| Formula | Space group | Case | Functional | Remark | Result |
|---|---|---|---|---|---|
| orthorhombic C2Mo3N2Zr | Pmmm, #47 | - | DFT-PBEsol | - | minimum optical phonon frequency ω_min at the Γ point (imaginary modes negative) -237.0 cm^-1 |
| MgYPtGe2 | I-4m2 | - | hybrid DFT (HSE06) | - | bulk modulus 106 GPa |
| tetragonal AgO4ScSr2 | P4/mmm, #123 | - | hybrid DFT (HSE06) | - | calculated bandgap energy 3.23 eV |
| LaCu2Ga2 | I4/mmm | - | PET-OMat-S (machine-learned potential) | - | elastic constant C44 2.46 GPa; Hill-averaged Poisson ratio 0.425 |
| cubic AlH6LiNa2 | Fm-3m, #225 | - | r2SCAN+D3(BJ)-ATM | - | average high-frequency dielectric constant 3.332; long-wavelength index of refraction (isotropic average) 1.825; signed birefringence (n_ε − n_ω) 0.000 |
| trigonal lithium hexafluorotitanate (Li2TiF6) | P-31m, #162 | - | DFT-PBEsol | - | polycrystalline shear modulus in the Voigt-Reuss-Hill approximation 39.24 GPa; VRH Young's modulus 97.04 GPa; elastic constant C11 104.0 GPa; elastic constant C12 30.48 GPa; elastic constant C13 40.00 GPa |
| tetragonal Ni5Pt | P4/mmm, #123 | in the unit cell of CoNi5 | DFT (r2SCAN) | without LO-TO splitting | highest phonon wavenumber at q = 0 (without LO–TO splitting) 333 cm^-1 |
| hexagonal Al2V | P6/mmm, #191 | - | DFT (r2SCAN) | - | calculated bandgap energy 0.00 eV |